Computed values

formula & method & valence-band offset (KMgF$_{3}$ minus Si$_{3}$N$_{4}$) [eV] & conduction-band offset (KMgF$_{3}$ minus Si$_{3}$N$_{4}$) [eV] \\
\hline
Pm$\bar{3}$m KMgF$_{3}$(110) on a P31c Si$_{3}$N$_{4}$(10$\bar{1}$0) substrate & r²SCAN+rVV10 with HSE06 band edges & -3.85 & -0.199 \\